* Cs3NiCl7 (space group P4/mbm): r²SCAN+U+rVV10 shifted to the HSE06 gap refractive index at 589 nm (across c) 2.32, refractive index at 589 nm (along c) 2.33
* PuBi2Tl3Se6 (space group C2/m): r²SCAN+rVV10 shifted to the HSE06 gap refractive index at 589 nm (along b) 3.83, refractive index at 589 nm (along a) 3.83, refractive index at 589 nm (perpendicular to the ab plane) 3.89
* C11H14N4O7 (space group P-1): r²SCAN+rVV10 shifted to the HSE06 gap refractive index at 589 nm (at 10° from a) 1.61, refractive index at 589 nm (at 45° from b) 2.04, refractive index at 589 nm (at 28° from c) 2.20
* CsSbH2Cl8 (space group P-1): r²SCAN+rVV10 shifted to the HSE06 gap refractive index at 589 nm (at 34° from b) 1.77, refractive index at 589 nm (at 31° from a) 1.78, refractive index at 589 nm (at 28° from c) 1.82
* C13H15F5OZn (space group P-1): r²SCAN+rVV10 shifted to the HSE06 gap refractive index at 589 nm (at 26° from c) 1.52, refractive index at 589 nm (at 4° from a) 1.69, refractive index at 589 nm (at 48° from b) 1.72
* CdSb2S4 (space group C2/m): r²SCAN+rVV10 shifted to the HSE06 gap refractive index at 589 nm (at 42° from a) 2.82, refractive index at 589 nm (along b) 3.42, refractive index at 589 nm (at 26° from c) 3.42
* Rb4AuI2Br (space group P2/m): r²SCAN+rVV10 shifted to the HSE06 gap refractive index at 589 nm (at 4° from a) 1.84, refractive index at 589 nm (nearly perpendicular to the ab plane) 1.85, refractive index at 589 nm (along b) 1.85
* CaLaMgNbO6 (space group Cm): r²SCAN shifted to the HSE06 gap refractive index at 589 nm (along b) 2.09, refractive index at 589 nm (nearly perpendicular to the bc plane) 2.10, refractive index at 589 nm (at 6° from c) 2.13
* GaSr2AsTe5 (space group Cmc21): r²SCAN+rVV10 shifted to the HSE06 gap refractive index at 589 nm (along a) 6.15, refractive index at 589 nm (along b) 3.56, refractive index at 589 nm (along c) 5.24
* Sr3Co2IrO9 (space group C2): r²SCAN+U shifted to the HSE06 gap refractive index at 589 nm (at 40° from a) 2.94, refractive index at 589 nm (along b) 3.09, refractive index at 589 nm (at 40° from c) 3.17
* GaCaLiN2 (space group P21/c): r²SCAN shifted to the HSE06 gap refractive index at 589 nm (along b) 2.32, refractive index at 589 nm (at 15° from c) 2.33, refractive index at 589 nm (at 15° from a) 2.38
* AlRbAs2O7 (space group P-1): r²SCAN shifted to the HSE06 gap refractive index at 589 nm (at 47° from b) 1.68, refractive index at 589 nm (at 36° from a) 1.69, refractive index at 589 nm (at 49° from c) 1.71
* La2TcO6 (space group P21/c): r²SCAN shifted to the HSE06 gap refractive index at 589 nm (at 56° from a) 1.36, refractive index at 589 nm (along b) 1.84, refractive index at 589 nm (at 24° from c) 2.03
* CdBaP (space group C2/m): r²SCAN+rVV10 shifted to the HSE06 gap refractive index at 589 nm (at 4° from c) 3.67, refractive index at 589 nm (nearly perpendicular to the bc plane) 4.27, refractive index at 589 nm (along b) 4.39
* CdHoNaCl6 (space group P-31c): r²SCAN+rVV10 shifted to the HSE06 gap refractive index at 589 nm (across c) 1.78, refractive index at 589 nm (along c) 1.76
* ErRbP2O7 (space group P21/c): r²SCAN shifted to the HSE06 gap refractive index at 589 nm (at 15° from a) 1.56, refractive index at 589 nm (along b) 1.58, refractive index at 589 nm (at 31° from c) 1.58